Simulation summary

Calculations on initially bare GaAs(110), after adsorbing 8.9 F per nm² (1.35 nm² cell) with r²SCAN+rVV10 (remark: a rebuilt layer, which a real surface needn't reach; from a provisional projection) yield an ICOHP_avg(F–Ga) for introduced F bound to 2 Ga (the highest of them more than 0.6 Å above that F) of -4.32 eV and a mean F–Ga bond index ICOBI for added F located more than 0.6 Å below the topmost of its 2 bonded Ga of 0.39.